Calculated properties

- reaction Ni(dmap)2* → Ni(dmap)* + dmap* on Ni(111), dmap: 1-dimethylamino-2-propoxide: rev-vdW-DF2 (remark: DFT didn't follow the whole path) breaking Ni-N bond distance at the TS 2.22 Å, rigid-slab imaginary frequency at the first-order saddle point, given as a positive number 155 cm-1, Bader charge on the adsorbate in the transition state (net) -0.36 e, ΔZPE‡ (forward) -0.02 eV
- step Ni(CH3NC(CH3)NCH2)* → Ni* + CH3NC(CH3)NCH2* on the Al/Ni-terminated NiAl(110) surface: rev-vdW-DF2 breaking Ni-N bond distance at the TS 2.37 Å, rigid-slab imaginary frequency at the first-order saddle point, given as a positive number 113 cm-1, Bader charge on the adsorbate in the transition state (net) -1.58 e, ΔZPE‡ (forward) -0.04 eV
- reaction Ni(CH3CH(CH2)NCHCHNCH(CH3)CH3)(iPr-dad)* → Ni(iPr-dad)* + CH3CH(CH2)NCHCHNCH(CH3)CH3* on Ni-terminated δ-Ni2Si(100) (axes b < a < c), iPr-dad: 1,4-diisopropyl-1,4-diazabutadiene: rev-vdW-DF2 (remark: the barrier may be too low, as DFT didn't follow the whole path) breaking Ni-N bond distance at the TS 3.01 Å, rigid-slab imaginary frequency at the first-order saddle point, given as a positive number 39 cm-1, Bader charge on the adsorbate in the transition state (net) -0.76 e, ΔZPE‡ (forward) -0.02 eV
- reaction NiCp(NO)* → Ni(Cp)* + NO* on Ni/Si-terminated NiSi(010) (axes b < a < c): rev-vdW-DF2 breaking Ni-N bond distance at the TS 2.35 Å, rigid-slab imaginary frequency at the first-order saddle point, given as a positive number 91 cm-1, Bader charge on the adsorbate in the transition state (net) -1.88 e, ΔZPE‡ (forward) -0.03 eV
- reaction Ni(CH3CH(CH3)NCHCNCH(CH3)CH3)(iPr-dad)* → Ni(iPr-dad)* + CH3CH(CH3)NCHCNCH(CH3)CH3* on Si-terminated NiSi2(111), iPr-dad: 1,4-diisopropyl-1,4-diazabutadiene: rev-vdW-DF2 breaking Ni-N bond distance at the TS 2.69 Å, rigid-slab imaginary frequency at the first-order saddle point, given as a positive number 168 cm-1, Bader charge on the adsorbate in the transition state (net) -2.75 e, ΔZPE‡ (forward) -0.02 eV